Simulation summary

DFT-r2SCAN gives Ni5Zn3 (space group Cmmm) a spectral reflectance R(λ) at 450 nm of 52 %, a spectral reflectance R(λ) at 550 nm of 63 %, a spectral reflectance R(λ) at 633 nm of 64 % and a spectral reflectance R(λ) at 650 nm of 65 %.
DFT-r2SCAN gives GaZn3Th (space group I4mm) a spectral reflectance R(λ) at 450 nm of 61 %, a spectral reflectance R(λ) at 550 nm of 55 %, a spectral reflectance R(λ) at 633 nm of 59 % and a spectral reflectance R(λ) at 650 nm of 58 %.
DFT-r2SCAN gives Al5TlAc5 (space group P-6m2) a spectral reflectance R(λ) at 450 nm of 60 %, a spectral reflectance R(λ) at 550 nm of 60 %, a spectral reflectance R(λ) at 633 nm of 60 % and a spectral reflectance R(λ) at 650 nm of 60 %.
DFT-r2SCAN gives Ir2Mg2Ba (space group I4/mmm) a spectral reflectance R(λ) at 450 nm of 53 %, a spectral reflectance R(λ) at 550 nm of 57 %, a spectral reflectance R(λ) at 633 nm of 54 % and a spectral reflectance R(λ) at 650 nm of 54 %.